DFT results

Compound, Space group, System, Functional, Result
γ-BiB₃O₆, -, "Sn replacing Bi (SnBi), growth conditions most conducive to defect formation", r²SCAN with HSE06 band edges, "defect formation energy ΔH_D,q (q = +1, E_F = E_V) -0.25 eV"
Na2BeB2O5, C2/c, "V on Na's site, in the growth that favours it most", r²SCAN with HSE06 band edges, "defect formation energy ΔH_D,q (q = +3, E_F = E_V) -5.42 eV; defect formation energy ΔH_D,q (q = +2, E_F = E_V) -4.96 eV; defect formation energy ΔH_D,q (q = +1, E_F = E_V) -2.42 eV; defect formation energy ΔH_D,q (q = 0, E_F = E_V) 3.50 eV; defect formation energy ΔH_D,q (q = -1, E_F = E_V) 9.89 eV; defect formation energy ΔH_D,q (q = -2, E_F = E_V) 15.74 eV"